Calculated properties

Calculations on C12H17ClFNO (P21, monoclinic) with r2SCAN+rVV10 yield a stiffness coefficient c44 of 7.5 GPa, a stiffness coefficient c55 of 7.9 GPa, a stiffness coefficient c66 of 3.7 GPa, a stiffness coefficient c15 of -3.9 GPa, a stiffness coefficient c25 of -1.0 GPa and a stiffness coefficient c35 of -1.3 GPa.
With r2SCAN, we obtain for K2SrCeF8 (I-4m2) a Vzz at the Sr nucleus of -1.16 ×10²¹ V/m², an EFG asymmetry parameter η at the Sr site of 0.00, a Sr quadrupolar coupling magnitude of 8.58 MHz, a highest ν_NQR(Sr) of 1.43 MHz, a Vzz at the Ce nucleus of -0.88 ×10²¹ V/m² and an EFG asymmetry parameter η at the Ce site of 0.00.